Simulation summary

orthorhombic NbNi2Rh in Pmmn by DFT (r2SCAN) -> Nb-site V_zz 2.97 ×10²¹ V/m², η_Q(Nb) 0.05, absolute value of the nuclear quadrupole coupling constant of niobium 23.0 MHz, highest Nb NQR frequency 3.83 MHz, Ni-site V_zz -0.54 ×10²¹ V/m², η_Q(Ni) 0.35
tetragonal La2AgAu4Si3 in P-4m2 by DFT (r2SCAN) -> La-site V_zz 3.55 ×10²¹ V/m², η_Q(La) 0.11, absolute value of the nuclear quadrupole coupling constant of lanthanum 17.7 MHz, highest La NQR frequency 3.78 MHz, Ag-site V_zz 6.80 ×10²¹ V/m², η_Q(Ag) 0.00